Compound; Symmetry; Method; Result; experimental value
C2NbV; No. 123; PBE; "crystal density 6.787 g/cm^3; average distance from each atom to its closest neighbor 2.167 Å"; -
S2SeTeZr2; No. 6; PBE+D3(BJ); "crystal density 5.164 g/cm^3; average distance from each atom to its closest neighbor 2.605 Å; lattice constant a 6.297 Å; cell length b 3.613 Å; unit cell dimension c 12.82 Å; ∠(a, c) of the conventional cell 92.16 degrees"; -
MnNi2Si; Fm-3m; PBE; "crystal density 7.204 g/cm^3; average distance from each atom to its closest neighbor 2.466 Å; lattice constant a 5.696 Å; mean distance d_avg of the 8 nearest atoms from the Ni site 2.466 Å"; -
L12 PtFe3; Pm-3m; PBE; "crystal density 11.56 g/cm^3; average distance from each atom to its closest neighbor 2.641 Å; lattice constant a 3.735 Å; mean distance d_avg of the 8 nearest atoms from the Pt site 2.641 Å"; a = 3.72 Å
AlAuSc; No. 216; PBE; "crystal density 7.020 g/cm^3; average distance from each atom to its closest neighbor 2.744 Å; lattice constant a 6.337 Å; mean distance d_avg of the 4 nearest atoms from the Sc site 2.744 Å"; -
C8Si7Ta; No. 160; PBE; "crystal density 4.475 g/cm^3; average distance from each atom to its closest neighbor 1.913 Å; lattice constant a 3.127 Å; unit cell dimension c 62.28 Å; mean distance d_avg of the 4 nearest atoms from the Ta site 2.073 Å"; -
B2 AlIr; No. 221; PBE; "crystal density 13.27 g/cm^3; average distance from each atom to its closest neighbor 2.612 Å; lattice constant a 3.016 Å; mean distance d_avg of the 8 nearest atoms from the Ir site 2.612 Å"; density 13.709 g/cm³ (X-ray), a = 2.983 Å (CsCl type)
ZrSiO4; F-43m; PBE; "crystal density 2.137 g/cm^3; average distance from each atom to its closest neighbor 1.688 Å; lattice constant a 8.290 Å; mean distance d_avg of the 4 nearest atoms from the Zr site 1.955 Å"; ZrSiO4 (zircon, I41/amd): density 4.6 g/cm³ (natural zircon sand grains)